Computed values

- InNi$_{2}$Ca$_{2}$ in Cmmm: DFT (r2SCAN) Ni 3d electron count per atom (filled states) 9.0, nickel 3d band centre (filled states only, Fermi level at zero) -1.67 eV, In 5s electron count per atom (filled states) 1.6, indium 5s band centre (filled states only, Fermi level at zero) -5.46 eV, In 5p electron count per atom (filled states) 2.7, indium 5p band centre (filled states only, Fermi level at zero) -1.87 eV